DFT results

compound & space group & case & method & remark & result \\
\hline
a Si dangling bond (backed by two Si and one O) near the interface of HfO2 on Si(001) & - & 0.4 Å into the Si from interface 1, the upper (001) face of Si against HfO2, total charge 0, reaction: Si-H → bare Si + H on a nearby anion & r2SCAN & one path at one site in one model; the products have a lower arrangement; the same calculation in HSE06 missed its lab check & barrier height for the reverse reaction 0.11 eV; energy of reaction (final minus initial state) 1.63 eV \\
free pair of neutral cobalt and thallium atoms & - & pair energy minus the sum of the isolated-atom energies, lowest state found & scalar-relativistic ωB97M-V & not checked against measurements; lacks spin-orbit coupling, which matters here & interaction energy ΔE_int at 1.6 Å 13.94 eV; interaction energy ΔE_int at 1.8 Å 5.250 eV; interaction energy ΔE_int at 2 Å 1.339 eV; interaction energy ΔE_int at 2.2 Å -0.384 eV; interaction energy ΔE_int at 2.4 Å -1.071 eV \\
nickel monosilicide & Pnma & platinum incorporated on the nickel sublattice & r2SCAN & not checked against measurements & E_f − E_f,min for Pt sites, Ni-rich limit bounded by zero native defect formation energy 0.00 eV; E_f − E_f,min for Pt sites, Si-rich limit bounded by zero native defect formation energy 0.00 eV; formation energy above that of the most favorable Pt site, for chemical potentials at the middle of their allowed range 0.00 eV \\
non-crystalline Al2O3 carrying 7.2 OH per nm² of surface & - & C atom (in a molecule with no bond to the surface; bonded to 3 H and Si; C-Si 1.84 Å) of intact adsorbed SiMe3Cl, coverage = 0.90/nm2 & PBEsol ΔSCF on r2SCAN+rVV10 geometries & its lab check passed, but had no case like this; one small patch, and a learned potential made the glass; the surface is metastable, as it has a lower form; at best metastable, as a reacted form is lower & C 1s XPS binding energy referred to the vacuum level of the surface before adsorption and calibrated to a single measured peak 288.53 eV \\
BH2OC(CF3)(CHC(CF3)(O)) adsorbed on Ru(0001) & - & - & detailed balance with unit sticking on optB88-vdW//rev-vdW-DF2 & the same calculation in rev-vdW-DF2 missed its lab check on binding energies & log₁₀ of the desorption rate coefficient in s⁻¹ at 200 °C -14.0; log₁₀ of the desorption rate coefficient in s⁻¹ at 300 °C -8.2; log₁₀ of the desorption rate coefficient in s⁻¹ at 400 °C -4.1 \\
solid Ga(thf)Cl3 & - & molecular solid, P21/m, 2 f.u. per primitive cell & rev-vdW-DF2 & this method missed its lab check on differences between like compounds; this functional's sublimation energies depend on the pseudopotentials & sublimation energy excluding zero-point and thermal contributions 94.7 kJ mol⁻¹; solid-to-gas enthalpy change at 298 K 89.6 kJ mol⁻¹; rigid-molecule static sublimation energy (in-crystal molecular geometry) 104.0 kJ mol⁻¹; molecular relaxation energy (gas-phase minimum minus isolated molecule at its crystal geometry) -9.2 kJ mol⁻¹ \\
gas-phase reaction [InMe2Et]2 → 2 InMe2Et & - & - & ωB97M(2)//PBE0-D3(BJ) & - & reaction enthalpy for dissociation at 298 K 41.2 kJ mol⁻¹ \\
a-InGaZnO4 obtained at a quenching rate of 270 K ps⁻¹ & - & O atom (bonded to 2 In, 1 Ga and 1 Zn; 2.79 Å from the defect) at an O vacancy (charge +2; the missing O was bonded to 3 In and 1 Zn; nearest metals In at 1.8 Å, Zn at 2.2 Å, In at 2.4 Å, In at 2.6 Å and Zn at 3.3 Å) & LAK on r2SCAN geometries & such values missed their lab check; a learned potential made the glass; includes a lasting rearrangement of the glass & nuclear quadrupole coupling constant C_Q of ¹⁷O 3.80 MHz \\
aqueous [B(HO2)(OH)2] & - & trigonal planar, singlet, ligand bound by 1 O, protonated at O; ligand, in any protonation state: peroxide & ωB97M-V/SMD//B3LYP-D4 with no outer waters & - & Wiberg bond index (WBI) for B–O(ligand) 0.88; WBI_min(B–OH) 1.02; largest B–O(hydroxo) Wiberg bond index 1.03 \\
the aqueous cleavage of the B-O bond of B(OH)2-OSi(OH)3 (a cluster model of borosilicate glass) by H3PO4 & - & 2 further explicit waters, etchant at 1 mol/L, associative path & PBE0-D3(BJ)/SMD//B3LYP-D4 & this method missed its lab check; in ωB97M-V/SMD it lies below a neighboring minimum, so is no barrier from that side & G_rel of the 2nd TS (H transfer, 25 °C, reference: reactants at infinite separation) 38.6 kJ mol⁻¹ \\
amorphous mixed oxide of indium, gallium and zinc in the atomic proportions 4:2:3 & - & In atom (bonded to 6 O; 2.69 Å from the defect) at an O vacancy holding two H (charge +2; as one H on metal and a hydroxyl; the missing O was bonded to 3 In; nearest metals In at 2.1 Å, In at 2.5 Å, Zn at 2.8 Å, In at 2.9 Å and Zn at 3.4 Å) & HSE06 on r2SCAN geometries & such values missed their lab check, which had only other elements; a learned potential made the glass & ¹¹⁵In quadrupole coupling C_Q (eQV_zz/h) 228 MHz \\
CH3C(CH2)CH2(a) → CH3C(CH)CH2(a) + H(a) on IrAl(110)-Al/Ir & - & - & optB88-vdW//rev-vdW-DF2 & the same calculation in rev-vdW-DF2 missed its lab check & reaction barrier measured from the adsorbed reactant 0.76 eV \\
perovskite polymorph of LaLuO3 & - & single-domain P21/m film, (001) orientation, biaxial strain of +2%, a ≤ b in pseudocubic notation, fixed cell at 0 K & LDA & not checked against measurements & mean zero-frequency dielectric permittivity ε(0) 32.3; static εr perpendicular to the film surface 24.9; static k-value in the a direction 33.1; b-axis static k value 39.0; c-axis static κ 24.9 \\
interstitial H in amorphous In-Zn oxide (In:Zn = 1:3) & - & 153-atom sample no. 5 & r2SCAN & a learned potential made the glass; not checked against measurements; the RPA puts such levels lower in energy & depth of the (+1/-1) level below the conduction band edge with each charge state at its most stable site and only the hydride counted at -1 -1.40 eV; +1/-1 transition level depth below the conduction band edge, from the global-minimum site of each charge state -1.00 eV \\
wurtzite-structure ZnO containing 4.17 at.% sodium and 4.17 at.% gallium relative to total cations & - & relaxed lattice parameters and positions (zero stress), one Zn44Na2Ga2O48 SQS, no configurational averaging & LDA & not checked against measurements & piezoelectrically stiffened longitudinal sound velocity along the c axis 6.49 km s⁻¹ \\
molybdenum & Im-3m & W solute substituting for Mo at the screw dislocation with Burgers vector 1/2⟨111⟩, b = 1/2⟨111⟩, ξ ∥ ⟨111⟩, defect repeated periodically every 8.1 Å along the line & RPBE on PBEsol geometries & the same calculation in r2SCAN missed its lab check in other metals; only the best place tried, as it's hardly bound or is repelled & Eb to the dislocation, positive if attractive 0.00 eV \\
dissociation of adsorbed CH3CC into adsorbed CH3 and C2 on the Al-terminated RuAl(100) surface & - & - & rev-vdW-DF2 & not checked against measurements & reaction energy for separately adsorbed reactants and products 0.25 eV \\
amorphous In-Ga-Zn oxide (In:Ga:Zn = 1:3:6) & - & Zn atom (bonded to 4 O; 3.05 Å from the defect) at interstitial H (charge +1; as a hydroxyl; nearest metals Zn at 2.4 Å, Zn at 2.5 Å, Zn at 2.7 Å, Ga at 2.9 Å and In at 2.9 Å) & HSE06 on r2SCAN geometries & such values missed their lab check; a learned potential made the glass & C_Q(⁶⁷Zn) -15.3 MHz \\
the reaction 2 Ni(tmeda)Cl2(g) + SiH4(g) → Ni2Si(s) + 2 tmeda(g) + 4 HCl(g) & - & tmeda: tetramethylethylenediamine & optB88-vdW//rev-vdW-DF2 & this method missed its lab check, putting depositions too far uphill & electronic energy change of the reaction, ΔE 0.08 eV; ΔG at 200 °C with each gas at 1 bar -2.44 eV; ΔG at 300 °C with each gas at 1 bar -2.91 eV; ΔG at 400 °C with each gas at 1 bar -3.39 eV \\
adsorbed tantalum cluster of 5 atoms on clean distorted cubic TaN(100) & - & most stable configuration found, no reaction with the surface & r2SCAN+rVV10 & this method missed its lab check; rests on an intact structure that is metastable against reacting with the surface; the slab's magnetism may be an artefact; a soft, vacancy-free slab, unlike the real crystal & energy gain per atom on clustering of isolated adatoms (positive if clustering is favorable) 1.70 eV; single-atom removal energy, referenced to an isolated adatom on the surface 1.74 eV; E_form per atom (vs. bulk metal) 1.51 eV; E_bind per atom, free-atom reference (positive = stable) 6.80 eV; fragmentation energy, N → 3 + 2 atoms, both fragments adsorbed 2.97 eV \\
gaseous InEt & - & name: ethylindium & ωB97M-V//ωB97X-D3(BJ) & more diffuse functions might bind the anion more & anion relaxation energy (E_relaxed − E_neutral geometry) -0.05 eV \\
non-crystalline SiO2 with 4.1 surface OH groups per square nanometer & - & reaction AcOH → OAc* + H* (by O-H scission, opening one of the surface's Si-O bonds; AcOH = acetic acid), supercell area of 1.45 nm² & rev-vdW-DF2//r2SCAN+rVV10 & r2SCAN+rVV10 missed its lab check on barriers; a lower path may exist; one patch of a glass that a learned potential made; the slab has a lower form & ETS − EIS, with the adsorbed state as initial state (IS) 1.46 eV; energy of the transition state with respect to the separated reactants 0.42 eV \\
2H-MoS2 & P63/mmc & Li on Mo's site, with the pure elements as reservoirs & HSE06 & a lower state may be missing; a hybrid suits this metal reservoir poorly; not checked against measurements & formation energy E_f of the defect with charge -2 for a Fermi level at the top of the valence band 6.11 eV \\
SiO2/Si(110) interface & - & Si dangling bond (backed by three Si, a centre of the Pb family) near the interface, 0.9 Å into the Si from interface 1, total charge 0, reaction: Si• + HCl → Si-Cl + H & r2SCAN & one path at one site in one model; the released atom ends up bonded, not free; not checked against measurements & ETS − EIS 0.18 eV; barrier height for the reverse reaction 1.18 eV; energy of reaction (final minus initial state) -1.00 eV \\